First-principles data

We ran WC on Nb6AlAs (Pm-3) (on the lattice of Nb6AlSb) and found that its DOS within ~0.2 eV of E_F is 1.307 states/eV per atom. We ran revPBE on Na2LiNbO4 (No. 187) (remark: doubtful) and found that its DOS within ~0.2 eV of E_F is 0.403 states/eV per atom. When SnSiNSb (No. 156) (at p = 2 GPa) is calculated with r2SCAN, the DOS within ~0.2 eV of E_F is 0.137 states/eV per atom. We ran PBE on TaCrCN (P3m1) (on the lattice of TaMoCN) and found that its DOS within ~0.2 eV of E_F is 0.506 states/eV per atom and its avg. Fermi velocity v_F is 2.273 10⁵ m/s. We ran PBE on AgCoAl (I4mm) and found that its DOS within ~0.2 eV of E_F is 0.474 states/eV per atom. We ran PBE on TaSTe (No. 187) and found that its DOS within ~0.2 eV of E_F is 1.097 states/eV per atom. When VMoO5 (vanadyl molybdate) (No. 107) is calculated with optB88-vdW, the DOS within ~0.2 eV of E_F is 0.296 states/eV per atom. When SrAl2PbO6 (P4/mmm) (at 6 GPa) is calculated with PBE, the DOS within ~0.2 eV of E_F is 0.467 states/eV per atom. We ran revPBE on Ru3Ga4 (No. 12) (+1% (100) biaxial strain) and found that its DOS within ~0.2 eV of E_F is 0.752 states/eV per atom. We ran rev-vdW-DF2 on WReO6 (No. 123) (+1.2% shear, axes [001] and [100]) and found that its DOS within ~0.2 eV of E_F is 0.163 states/eV per atom, its elastic strain energy is 0.424 meV/atom and its τ is 0.828 GPa. When HfPt2Se6 (P-3m1) (-0.5% uniaxial strain along [1-100]) is calculated with rSCAN, the DOS within ~0.2 eV of E_F is 0.101 states/eV per atom. We ran r2SCAN on W3SiC4 (No. 215) (using the Sn3SiC4 cell parameters) and found that its DOS within ~0.2 eV of E_F is 0.541 states/eV per atom. When Co2RhPt (No. 156) (using the Ru2RhPt cell parameters) is calculated with PBEsol, the DOS within ~0.2 eV of E_F is 1.213 states/eV per atom, the spin polarization P close to the Fermi level is -35.55 % and the largest single-site spin moment (m_max) is 2.012 μ_B. We ran r2SCAN on Mg2Co3Cu3C2 (No. 115) (at p = 2.5 GPa) and found that its DOS within ~0.2 eV of E_F is 0.535 states/eV per atom. We ran PBEsol on Ga2PSb (R3m) and found that its DOS within ~0.2 eV of E_F is 0.040 states/eV per atom. We ran MS2 on Cd2SnS2Se (No. 156) and found that its DOS within ~0.2 eV of E_F is 0.109 states/eV per atom. When MoCoCuAl6 (No. 107) is calculated with PBEsol, the DOS within ~0.2 eV of E_F is 0.448 states/eV per atom. We ran PBE on TiMoC (No. 156) (under uniaxial strain of -0.5% in the [0001] direction) and found that its DOS within ~0.2 eV of E_F is 0.634 states/eV per atom, its avg. Fermi velocity v_F is 2.069 10⁵ m/s, its elastic strain energy is 0.485 meV/atom and its uniaxial stress (+ tensile, − compressive) is -1.731 GPa. When MoHf3N4 (R-3m) (at 1.5 GPa) is calculated with PBEsol, the DOS within ~0.2 eV of E_F is 0.405 states/eV per atom. When FeCoPtNi (Pmmm) (-1% uniaxial strain along [010]) is calculated with PBEsol, the DOS within ~0.2 eV of E_F is 0.715 states/eV per atom, the spin polarization P close to the Fermi level is -40.54 %, the largest single-site spin moment (m_max) is 2.838 μ_B, the elastic strain energy is 0.675 meV/atom and the uniaxial stress (+ tensile, − compressive) is -1.718 GPa. We ran PBE+D3(BJ) on NbMoS4 (No. 187) (under uniaxial strain of +1.5% in the [11-20] direction) and found that its DOS within ~0.2 eV of E_F is 0.434 states/eV per atom, its elastic strain energy is 1.955 meV/atom and its uniaxial stress (+ tensile, − compressive) is 2.569 GPa. When SnTe (tin telluride) (No. 166) (using the GeTe cell parameters) is calculated with PBEsol (remark: doubtful), the DOS within ~0.2 eV of E_F is 0.134 states/eV per atom. We ran RPBE on TiVGe4 (No. 22) and found that its DOS within ~0.2 eV of E_F is 0.420 states/eV per atom. When Ni4SiGe3 (No. 6) (+1.2% shear, axes [001] and [100]) is calculated with r2SCAN, the DOS within ~0.2 eV of E_F is 0.266 states/eV per atom.